Calculated properties

- amorphous In-Zn-O with In:Zn = 1:3, O atom (bonded to 4 Zn; 3.03 Å from the defect) at interstitial H (charge -1; as a hydroxyl; nearest metals Zn at 2.2 Å, Zn at 2.4 Å, Zn at 2.4 Å, In at 2.6 Å and Zn at 2.7 Å): LAK on r²SCAN geometries (remark: such values missed their lab check; a learned potential made the glass; it may ionize in a larger cell; metals trap two of the electrons, and in HSE06 such forms are almost never as stable as charge +1; includes a lasting rearrangement of the glass) quadrupole coupling C_Q of ¹⁷O -3.05 MHz
- pair of neutral Be and Ca atoms in vacuum, state: lowest found, energy reference: free atoms: scalar-relativistic Hartree-Fock (remark: not checked against measurements) interaction energy (2.2 Å apart) 1.507 eV, interaction energy (2.4 Å apart) 0.844 eV, interaction energy (2.6 Å apart) 0.489 eV, interaction energy (2.8 Å apart) 0.161 eV